Computed values

When the 119Sn Mössbauer spectrum of Sc3FeSn3 (C2/m) is calculated with r2SCAN meta-GGA, the average Mössbauer isomer shift (IS) referenced to CaSnO3 or SnO2 is 1.80 mm/s.
We ran r2SCAN+rVV10 on MgAs2Se4 (R-3m) and found that its energy separation between the two highest valence bands is 0.16 eV.
We ran r2SCAN+U+rVV10 on AgFe2Br6Cl2 (P-1) and found that its density of states effective mass of holes is 3.8 m₀, its N_v at room temperature is 1.8e+20 per cm³ and its spacing between the uppermost valence band and the next one of like spin is 0.12 eV.
We ran r2SCAN meta-GGA on Mn2Pt8P (P4/mmm) and found that its intraband plasma frequency is 4.57 eV, its Fermi velocity v_F (rms) is 4.70 ×10⁵ m/s, its ρ·λ is 12.7 ×10⁻¹⁶ Ω m², its lowest Drude plasma frequency is 4.26 eV, its ħω_p (max) is 4.71 eV and its product of resistivity and electron mean free path along the most favourable axis is 12.3 ×10⁻¹⁶ Ω m².